Calculations on the (001) surface plane of monoclinic Au3GaSn in P21/m (8.6 Å film) with r²SCAN+SOC yield an average DOS within approximately ±0.2 eV of the Fermi level of 0.396 states/eV per atom.

With DFT (r2SCAN), we obtain for a P substitutional on C (site 1 of 8) in monoclinic NbSi3C4 in Pm (1 in 16) a substitution energy E_sub of 1.53 eV.